Simulation summary

## monoclinic MnS₆Br₂ in C2/m, #12
r2SCAN+rVV10 results
electron mass within layers: 1.1 m_e
electron density of states mass: 1.2 m_e
effective density of conduction states at 300 K: 3.4e+19 per cm³
distance to the next conduction band of its spin: 0.15 eV
hole mass: 3.6 m_e
hole mass within layers: 3.2 m_e

## monoclinic ULaSe₄ in C2/m, #12
r2SCAN+rVV10 results
electron mass within layers: 6.0 m_e
electron density of states mass: 9.9 m_e
effective density of conduction states at 300 K: 7.8e+20 per cm³
distance to the next conduction band of its spin: 0.00 eV
hole mass: 5.1 m_e
hole mass within layers: 5.2 m_e

## orthorhombic CsF·2H₂O in Pmc2₁, #26
r2SCAN+rVV10 results
electron mass within layers: 0.49 m_e
electron density of states mass: 0.50 m_e
effective density of conduction states at 300 K: 8.9e+18 per cm³
distance to the next conduction band: 1.61 eV
hole mass: 12 m_e
hole mass within layers: 9.5 m_e

## monoclinic InSe₂H in Pc, #7
r2SCAN+rVV10 results
electron mass within layers: 0.18 m_e
electron density of states mass: 0.18 m_e
effective density of conduction states at 300 K: 2e+18 per cm³
distance to the next conduction band: 1.26 eV
hole mass: 0.99 m_e
hole mass within layers: 0.70 m_e

## monoclinic C₁₄H₁₆N₂O₆Zn in P2₁/c, #14
r2SCAN+rVV10 results
electron mass within layers: 19 m_e
electron density of states mass: 15 m_e
effective density of conduction states at 300 K: 1.5e+21 per cm³
distance to the next conduction band: 0.00 eV
hole mass: 5.0 m_e
hole mass within layers: 4.1 m_e

## triclinic VPtS₄ in P1, #1
r2SCAN+rVV10 results
electron mass within layers: 0.89 m_e
electron density of states mass: 2.6 m_e
effective density of conduction states at 300 K: 1.1e+20 per cm³
distance to the next conduction band of its spin: 0.52 eV
hole mass: 1.7 m_e
hole mass within layers: 1.3 m_e

## monoclinic Bi₂AsS₂ in C2/m, #12
r2SCAN+rVV10 results
electron mass within layers: 1.0 m_e
electron density of states mass: 0.64 m_e
effective density of conduction states at 300 K: 1.3e+19 per cm³
distance to the next conduction band: 0.09 eV
hole mass: 0.30 m_e
hole mass within layers: 0.43 m_e

## monoclinic Cd₂HgCl₆ in C2/m, #12
r2SCAN+rVV10 results
electron mass within layers: 0.47 m_e
electron density of states mass: 0.46 m_e
effective density of conduction states at 300 K: 7.9e+18 per cm³
distance to the next conduction band: 1.40 eV
hole mass: 1.7 m_e
hole mass within layers: 1.7 m_e

## ZrB12H12 in C2/c
r2SCAN results
electron mass within layers: 0.57 m_e
electron density of states mass: 3.0 m_e
effective density of conduction states at 300 K: 1.3e+20 per cm³
distance to the next conduction band of its spin: 0.39 eV
hole mass: 1.7 m_e
hole mass within layers: 1.1 m_e

## PaS2I in Pmmn
r2SCAN+rVV10 results
electron mass within layers: 2.7 m_e
electron density of states mass: 10 m_e
effective density of conduction states at 300 K: 7.9e+20 per cm³
distance to the next conduction band: 0.00 eV
hole mass: 1.2 m_e
hole mass within layers: 0.83 m_e

## monoclinic BiLuCl₆ in C2, #5
r2SCAN+rVV10 results
electron mass within layers: 3.2 m_e
electron density of states mass: 5.6 m_e
effective density of conduction states at 300 K: 3.4e+20 per cm³
distance to the next conduction band: 0.27 eV
hole mass: 3.4 m_e
hole mass within layers: 3.4 m_e

## monoclinic CuLiCl₄ in P2₁/c, #14
r2SCAN+rVV10 results
electron mass within layers: 2.0 m_e
electron density of states mass: 2.1 m_e
effective density of conduction states at 300 K: 7.8e+19 per cm³
distance to the next conduction band: 0.31 eV
hole mass: 3.8 m_e
hole mass within layers: 4.9 m_e

## triclinic C₉H₆DyN₃O₇ in P-1, #2
r2SCAN+rVV10 results
electron mass within layers: 4.2 m_e
electron density of states mass: 5.4 m_e
effective density of conduction states at 300 K: 3.1e+20 per cm³
distance to the next conduction band: 0.18 eV
hole mass: 9.6 m_e
hole mass within layers: 16 m_e

## Bi2S2BrCl in Pmm2
r2SCAN+rVV10 results
electron mass within layers: 0.19 m_e
electron density of states mass: 0.92 m_e
effective density of conduction states at 300 K: 2.2e+19 per cm³
distance to the next conduction band: 0.01 eV
hole mass: 0.95 m_e
hole mass within layers: 0.88 m_e

## orthorhombic lead monoxide in Pnma, #62
r2SCAN+rVV10 results
electron mass within layers: 0.27 m_e
electron density of states mass: 0.58 m_e
effective density of conduction states at 300 K: 1.1e+19 per cm³
distance to the next conduction band: 0.82 eV
hole mass: 1.8 m_e
hole mass within layers: 2.3 m_e

## PbCdOF2 in Cmcm
r2SCAN+rVV10 results
electron mass within layers: 0.44 m_e
electron density of states mass: 0.40 m_e
effective density of conduction states at 300 K: 6.5e+18 per cm³
distance to the next conduction band: 1.72 eV
hole mass: 1.8 m_e
hole mass within layers: 3.1 m_e

## monoclinic In₂SrCl₄ in C2/m, #12
r2SCAN+rVV10 results
electron mass within layers: 0.71 m_e
electron density of states mass: 0.68 m_e
effective density of conduction states at 300 K: 1.4e+19 per cm³
distance to the next conduction band: 0.58 eV
hole mass: 1.6 m_e
hole mass within layers: 2.1 m_e

## RuSe2 in P21/m
r2SCAN+rVV10 results
electron mass within layers: 1.3 m_e
electron density of states mass: 1.8 m_e
effective density of conduction states at 300 K: 6.1e+19 per cm³
distance to the next conduction band: 0.00 eV
hole mass: 0.68 m_e
hole mass within layers: 1.4 m_e

## monoclinic Li₂Sn(OH)₆·2H₂O in P2₁/c, #14
r2SCAN+rVV10 results
electron mass within layers: 0.53 m_e
electron density of states mass: 0.51 m_e
effective density of conduction states at 300 K: 9.2e+18 per cm³
distance to the next conduction band: 1.23 eV
hole mass: 14 m_e
hole mass within layers: 11 m_e

## C5H5AgO4 in C2/c
r2SCAN+rVV10 results
electron mass within layers: 1.9 m_e
electron density of states mass: 3.2 m_e
effective density of conduction states at 300 K: 1.4e+20 per cm³
distance to the next conduction band: 0.04 eV
hole mass: 2.9 m_e
hole mass within layers: 2.0 m_e

## monoclinic calcium bromide chloride in P2₁/m, #11
r2SCAN+rVV10 results
electron mass within layers: 0.82 m_e
electron density of states mass: 1.7 m_e
effective density of conduction states at 300 K: 5.8e+19 per cm³
distance to the next conduction band: 0.00 eV
hole mass: 1.4 m_e
hole mass within layers: 2.6 m_e

## monoclinic C₂H₁₀Co₂F₄N₂O₆P₂ in C2/c, #15
r2SCAN+rVV10 results
electron mass within layers: 46 m_e
electron density of states mass: 20 m_e
effective density of conduction states at 300 K: 2.3e+21 per cm³
distance to the next conduction band of its spin: 0.00 eV
hole mass: 30 m_e
hole mass within layers: 20 m_e

## triclinic GdPSe₂S₂ in P-1, #2
r2SCAN+rVV10 results
electron mass within layers: 0.88 m_e
electron density of states mass: 1.8 m_e
effective density of conduction states at 300 K: 6e+19 per cm³
distance to the next conduction band of its spin: 0.28 eV
hole mass: 1.5 m_e
hole mass within layers: 1.2 m_e

## monoclinic TaRbOBr₄ in C2, #5
r2SCAN+rVV10 results
electron mass within layers: 1.4 m_e
electron density of states mass: 3.7 m_e
effective density of conduction states at 300 K: 1.8e+20 per cm³
distance to the next conduction band: 0.38 eV
hole mass: 2.1 m_e
hole mass within layers: 1.6 m_e

## GaSCl in Pmn21
r2SCAN+rVV10 results
electron mass within layers: 0.36 m_e
electron density of states mass: 0.44 m_e
effective density of conduction states at 300 K: 7.4e+18 per cm³
distance to the next conduction band: 0.35 eV
hole mass: 1.9 m_e
hole mass within layers: 1.3 m_e

## monoclinic UNaBr₄ in C2/m, #12
r2SCAN+rVV10 results
electron mass within layers: 1.3 m_e
electron density of states mass: 1.1 m_e
effective density of conduction states at 300 K: 3e+19 per cm³
distance to the next conduction band of its spin: 0.58 eV
distance to the conduction bottom of the other spin: 0.66 eV
hole mass: 7.9 m_e

## monoclinic Bi₅O₇F in C2/m, #12
r2SCAN+rVV10 results
electron mass within layers: 1.0 m_e
electron density of states mass: 1.8 m_e
effective density of conduction states at 300 K: 5.9e+19 per cm³
distance to the next conduction band: 0.12 eV
hole mass: 3.4 m_e
hole mass within layers: 2.3 m_e

## monoclinic C₆H₆Cl₂KNO₃S in P2₁/c, #14
r2SCAN+rVV10 results
electron mass within layers: 2.4 m_e
electron density of states mass: 3.1 m_e
effective density of conduction states at 300 K: 1.4e+20 per cm³
distance to the next conduction band: 0.07 eV
hole mass: 45 m_e
hole mass within layers: 41 m_e

## roubaultite (Cu₂U₃O₈(CO₃)₂(OH)₂·4H₂O)
r2SCAN+rVV10 results
electron mass within layers: 19 m_e
electron density of states mass: 15 m_e
effective density of conduction states at 300 K: 1.4e+21 per cm³
distance to the next conduction band of its spin: 0.00 eV
distance to the conduction bottom of the other spin: 0.05 eV
hole mass: 10 m_e

## monoclinic AuPS₂ in Pm, #6
r2SCAN+rVV10 results
electron mass within layers: 0.28 m_e
electron density of states mass: 0.80 m_e
effective density of conduction states at 300 K: 1.8e+19 per cm³
distance to the next conduction band: 1.60 eV
hole mass: 0.88 m_e
hole mass within layers: 0.59 m_e

## monoclinic CaSr₂I₆ in C2/m, #12
r2SCAN+rVV10 results
electron mass within layers: 0.58 m_e
electron density of states mass: 1.2 m_e
effective density of conduction states at 300 K: 3.3e+19 per cm³
distance to the next conduction band: 0.31 eV
hole mass: 0.96 m_e
hole mass within layers: 1.8 m_e

## AgAuBr2Cl2 in C2/c
r2SCAN+rVV10 results
electron mass within layers: 1.4 m_e
electron density of states mass: 1.4 m_e
effective density of conduction states at 300 K: 4.2e+19 per cm³
distance to the next conduction band: 0.35 eV
hole mass: 2.9 m_e
hole mass within layers: 2.4 m_e